DFT results

At the r2SCAN+rVV10 level, monoclinic HfO$_{2}$ of space group P21/c doped with Ta at a 12.5% cation-site fraction and N at a 6.25% anion-site fraction (zero external stress, random alloy modelled by one Hf$_{28}$Ta$_{4}$O$_{60}$N$_{4}$ SQS) shows a CN_eff(N) of 3.8 and an average length of bonds to N of 2.114 Å.
According to rev-vdW-DF2, Zr(NMe2)4 adsorbed on bare C54-TiSi2(001) (associative (non-dissociative) adsorption at 0.64 nm⁻²) (remark: the thin slab distorts; the surface is metastable, as it has a lower form; a bond of the surface opens) has a shortest bond from adsorbate Zr to surface Si of 2.70 Å.
At the r2SCAN with semicore states level, an O atom (bonded to 1 In, 1 Ga and 1 Zn at 1.83 to 2.09 Å) in a-InGaZnO$_{4}$ (low density, 4.75 g/cc) (pristine, quenched model 2) (remark: such values missed their lab check; a learned potential made the glass) shows a ¹⁷O quadrupolar coupling constant C_Q of 4.91 MHz.
According to r2SCAN with spin–orbit coupling + Boltzmann transport with a constant mean free path, Co2Si-type Pd$_{2}$Sn (after r2SCAN structural relaxation, unit cell with b < a < c) (remark: the same calculation in r2SCAN missed its lab check; a component's sign depends on the scattering that is assumed) has an ordinary low-field Hall coefficient R$_{H}$ for B ∥ a at 295 K (negative for electrons) of -0.803 ×10⁻¹⁰ m³/C, an ordinary low-field Hall coefficient R$_{H}$ for B ∥ b at 295 K (negative for electrons) of -2.16 ×10⁻¹⁰ m³/C, a low-field ordinary Hall coeff. (295 K, B ∥ c, n-type negative) of -0.093 ×10⁻¹⁰ m³/C and a direction-averaged ordinary low-field Hall coefficient R$_{H}$ at 295 K (negative for electrons) of -1.02 ×10⁻¹⁰ m³/C.
According to HSE06, the carbon-hydrogen pair (C$_{\mathrm{O}}$–H$_{\mathrm{i}}$) in monoclinic hafnia (space group P2$_{1}$/c, No. 14) (O site in a shell of 3 Hf, mean radius 2.08 Å, charge states +1 and 0 with net moments of 0 μB and 1 μB respectively) (remark: it has rearranged away from the named sites; a lower electronic state was found; one charge is never the lowest (negative U); other motions may carry the capture; the carrier changes its orbital on the way; one vibration describes it poorly; the host also self-traps holes; from an extrapolated curve; such barriers missed their lab check, and real ones can be far lower) has a nonradiative hole capture barrier in the Marcus approximation, charge state 0 before capture of 0.01 eV.
At the G0W0@r2SCAN + r2SCAN relaxation energies level, an interstitial boron atom (B$_{\mathrm{i}}$) in ScAl$_{7}$N$_{8}$ (space group Cm, No. 8) (atomically ordered alloy) (remark: a lower state may be missing; an unsure finite-size correction; the host's gap may be too narrow; not converged with the cell's size; not checked against measurements) shows a trap level E$_{t}$ − E$_{v}$ (+3/+2) of 2.82 eV.
According to HISS, a peroxo species hosting self-trapped holes (charge state +2) in amorphous In-Ga-Zn-O (cation composition 3:1:2) (on atoms within a few Å of an O site at the top of the valence band, originally bonded to Zn at 1.97 Å, Zn at 1.99 Å, In at 2.09 Å, Zn at 2.17 Å) (remark: a learned potential made the glass; not checked against measurements, and a related check on crystals missed; one site in one model) has a trap depth E$_{c}$ − E$_{t}$ (+2/0) of 2.04 eV and a trap level E$_{t}$ − E$_{v}$ (+2/0) of 1.18 eV.
At the transition-state theory on ωB97M-V//r2SCAN+rVV10 level, bis(ethylcyclopentadienyl)ruthenium adsorbed on a full inhibitor layer of butanethiol (bound by BuSH + OH* → C4H9S* + H2O; 3.1 per nm²) on amorphous Ta$_{2}$O$_{5}$ surface with an OH density of 4.7 nm⁻² (1.27 nm² supercell, gas pressure 10 Pa) (remark: not checked against measurements; one patch of a glass that a learned potential made; the slab has a lower form; with estimated vibrations) shows a log10 θ$_{eq}$ of the intact molecule at 250 °C, neglecting reactions of -5.6.
At the scalar-relativistic r2SCAN level, an isolated neutral K–Mn atom pair (lowest-energy spin-unrestricted solution found) shows a S² expectation value at an internuclear distance of 3 Å of 6.66 and a S² expectation value at an internuclear distance of 3.25 Å of 12.03.
According to HSE06-D3(BJ)//r2SCAN+rVV10, SnCl4 adsorbed on H-terminated Si(110) (one H per top-layer Si atom) (A = 1.25 nm² per cell) (remark: not checked against measurements) has an energy change on adsorption of the intact molecule (negative if bound) of -0.49 eV.
At the rev-vdW-DF2 level, the elementary step O$_{2}$* → 2O* on Ru(0001) with an O precoverage of 5.9 × 10¹⁴ atoms/cm² (in-plane cell area 1.02 nm²) (remark: this method missed its lab check on clean surfaces' barriers; no saddle, as the path falls straight to the products; the top lies below the separated reactants or products) shows a top of the proposed energy profile, referenced to the adsorbed reactant of -0.03 eV and a proposed-path peak energy vs. separately adsorbed products of 2.78 eV.
According to LAK on r2SCAN geometries, W-doped InGaZnO$_{4}$ (R3m, 11.1% of Zn sites substituted, 1.4×10²¹ cm⁻³) (ordered uncharged dopants of point symmetry m, crystal with separate gallium and zinc layers, r2SCAN-optimized lattice of the undoped material, spin-orbit effects ignored) (remark: not checked against measurements) has a tungsten character of the conduction band edge of 1.0 % and a difference in conduction band edge energy between spin channels (minority minus majority) of 0.038 eV.